DFT results

With transition-state theory on r²SCAN+rVV10, we obtain for the reaction Si-C + H2S → Si-SH + H-C of one molecule with one Si-C bond in Si36N22C28H54 model of a-SiCN:H at 39 at% H (attack on Si bonded to 2 N and 2 C, cleaving one typical 1.84 Å bond to C that carries 2 H and 2 Si, at 106°, 113° and 114° to that bond) (remark: not checked against measurements; the glass is a bond-switching model; may be several orders of magnitude too high; no tunnelling or back reaction) a log10 of the rate constant in s⁻¹ from the pre-reaction complex at 25 °C of -8.7 and a log10 of the reaction rate per bond in s⁻¹ at 25 °C, in equilibrium with the gas at 1 bar of -30.1.
Calculations on oxygen outdiffusion at the ruthenium (10-10) surface (θ_O = 1.4 nm⁻², IS: lowest subsurface minimum at depth ≤ 2.15 Å, FS: lowest on-surface minimum) with RPBE + harmonic transition-state theory on rescaled rev-vdW-DF2 geometries and vibrations yield a lg(k/s⁻¹) at 200 °C of 12.5, a lg(k/s⁻¹) at 300 °C of 12.6 and a lg(k/s⁻¹) at 400 °C of 12.7.
With transition-state theory on PBE0-D3(BJ) with Lindemann falloff, we obtain for the gas-phase reaction Al(CH2CHCH2)I2 → Al(CH2CHCH)I + HI (remark: the same calculation in ωB97M-V missed its lab check on main-group rates; the saddle lies below the separated products) a log10 of the first-order rate constant in s⁻¹ at 300 °C under 100 Pa of N2 of -6.5.
Calculations on the reaction Si-N + CH3OH → Si-OCH3 + H-N of one molecule with one Si-N bond in amorphous SiN:H network in which H makes up 20% of the atoms (Si44N62H26 cell) (attack at Si bearing 1 H and 3 N, one 1.74 Å bond chosen as representative, leaving N attached to 3 Si with its other bonds 111° and 126° from it) with transition-state theory on r²SCAN+rVV10 (remark: not checked against measurements; the glass is a bond-switching model; may be several orders of magnitude too high; the attacked bond doesn't fully break; no tunnelling or back reaction) yield a log10 of the rate constant in s⁻¹ from the pre-reaction complex at 25 °C of -4.6 and a log10 of the reaction rate per bond in s⁻¹ at 25 °C, in equilibrium with the gas at 1 bar of -39.5.